Computed values

a free-standing (010) film of 4 cation layers cut from polar orthorhombic (Pca21) HfO2, polar axis c, bare / one-shot HSE06 on r²SCAN+rVV10 orbitals and geometries (remark: not checked against measurements; it may have no barrier to the lower form; only metastable) / γ_surf (mean of both faces) 1.9 J/m2 / energy difference E − E_m (m: bulk monoclinic P21/c phase) 859.4 meV per cation
a free-standing (100) film of 8 cation layers cut from tetragonal (P42/nmc) ZrO2, indexed on a 3.6 × 3.6 × 5.2 Å cell, with 3 HCl taken up on each face per 37 Å² cell / one-shot HSE06 on r²SCAN+rVV10 orbitals and geometries (remark: not checked against measurements) / γ_surf (mean of both faces, relative to the crystal and free HCl at 0 K) -0.3 J/m2 / E_rel w.r.t. monoclinic P21/c bulk and HCl(g) at 0 K 20.2 meV per cation / parent-crystal ΔE vs. bulk monoclinic (P21/c) 96.6 meV per cation
a free-standing (-111) film of 5 cation layers cut from monoclinic (P21/c) Hf0.5Zr0.5O2, Hf and Zr in alternate planes, at +1.5% biaxial strain, bare / one-shot HSE06 on r²SCAN+rVV10 orbitals and geometries (remark: not checked against measurements) / γ_surf (mean of both faces, relative to the equally strained crystal) 1.1 J/m2 / energy relative to the unstrained bulk monoclinic (P21/c) phase 342.2 meV per cation / energy of the equally strained parent crystal relative to the unstrained bulk monoclinic (P21/c) phase 17.0 meV per cation